DFT results

compound	case	theory	calculated Eg (direct) [eV]	observed
alpha-boron	-1.6% uniaxial strain along [11-20]	vdW-DF-C09	1.711	B (amorphous): smallest direct gap = 2.08 eV (298 K, onset of direct absorption, tentative assignment, 0.37 um film, optical absorption)